Simulation summary

- V15Ta (Cmmm): PET-OMat-S (machine-learned potential) min. optical phonon freq. at Γ (imag. as negative) 77.59 cm^-1
- C22H12N2O2S (P-1), under an applied pressure of 0.5 GPa: r2SCAN+D3(BJ) (remark: doubtful: the cell isn't fully relaxed) min. optical phonon freq. at Γ (imag. as negative) 37.27 cm^-1
- LaNiRuAl2 (P4/nmm): PET-OMat-S (machine-learned potential) min. optical phonon freq. at Γ (imag. as negative) 51.20 cm^-1
- AuCuCl6 (R-3): SevenNet-l3i5 (machine-learned potential) min. optical phonon freq. at Γ (imag. as negative) -142.2 cm^-1
- carbon disulfide (CS2) (P42/mnm), biaxially strained by +2.25% in the (001) plane, cell otherwise fixed: vdW-DF min. optical phonon freq. at Γ (imag. as negative) 57.37 cm^-1
- In4GaYN6 (P3): SevenNet-l3i5+D3(BJ) (machine-learned potential) min. optical phonon freq. at Γ (imag. as negative) 91.93 cm^-1
- Zn2CdHgSe4 (I-42m): PET-OMAD-S (machine-learned potential) min. optical phonon freq. at Γ (imag. as negative) 41.06 cm^-1
- ZrS2, sheet, on the lattice of SnS2: DFT-LDA min. optical phonon freq. at Γ (imag. as negative) 160.2 cm^-1
- TaTi2 (Fd-3m): PET-OMat-S (machine-learned potential) min. optical phonon freq. at Γ (imag. as negative) -97.33 cm^-1
- GeTiO3 (I4/m): SevenNet-0 (machine-learned potential) (remark: doubtful: it relaxed to a cell whose proportions differ from the given one's by over 8%) min. optical phonon freq. at Γ (imag. as negative) -37.21 cm^-1
- Hf2NbSi2Ge (Cmmm): PET-MAD-S 1.6 (machine-learned potential) min. optical phonon freq. at Γ (imag. as negative) -35.90 cm^-1
- Y3Tl (Pm-3m), biaxially strained by +1.5% in the (111) plane, cell otherwise fixed: r2SCAN meta-GGA min. optical phonon freq. at Γ (imag. as negative) 74.87 cm^-1